Task: estimate the r2SCAN result for Mn2FeB2 (P4/mbm).
Answer: elastic shear modulus 164 GPa and Young's modulus (Y) 394 GPa

Q: What does r2SCAN+rVV10 give for Hf4ZnGa10Al (P4mm)?
A: The elastic shear modulus is 79 GPa and the Young's modulus (Y) is 193 GPa.

Q: What does r2SCAN give for Ca3Bi2Ge3O12 (Ia-3d)?
A: The elastic shear modulus is 40 GPa and the Young's modulus (Y) is 107 GPa.

Task: estimate the r2SCAN result for Tb3InC (Pm-3m).
Answer: elastic shear modulus 67 GPa and Young's modulus (Y) 158 GPa

Q: What does r2SCAN give for OsMo17N36 (Cm)?
A: The elastic shear modulus is 208 GPa and the Young's modulus (Y) is 519 GPa.

Task: estimate the r2SCAN result for TmFe2B2 (I4/mmm).
Answer: elastic shear modulus 101 GPa and Young's modulus (Y) 258 GPa

Q: What does r2SCAN give for Pd4SiSb (Pnma)?
A: The elastic shear modulus is 26 GPa and the Young's modulus (Y) is 72 GPa.

Task: estimate the r2SCAN+rVV10 result for Ba3Au4Sb4 (C2/m).
Answer: elastic shear modulus 26 GPa and Young's modulus (Y) 68 GPa

Q: What does r2SCAN+rVV10 give for LaScAu (P4/nmm)?
A: The elastic shear modulus is 20 GPa and the Young's modulus (Y) is 54 GPa.

Q: What does r2SCAN+rVV10 give for CuIn3P2S2 (P-4m2)?
A: The elastic shear modulus is 29 GPa and the Young's modulus (Y) is 77 GPa.

Task: estimate the r2SCAN result for Mn3CoRu9 (P1).
Answer: elastic shear modulus 121 GPa and Young's modulus (Y) 308 GPa

Task: estimate the r2SCAN result for double perovskite Sr2CeIrO6.
Answer: elastic shear modulus 54 GPa and Young's modulus (Y) 144 GPa